Simulation summary

Pt4Pd3 in Immm by EAM (force field) → polycrystalline shear modulus in the Voigt-Reuss-Hill approximation 64.71 GPa, VRH Young's modulus 179.9 GPa, VRH Poisson's ratio 0.390, v_L (polycrystal) 4.512 km s⁻¹, transverse elastic wave velocity in the polycrystal 1.915 km s⁻¹, Debye temperature (elastic) 262.6 K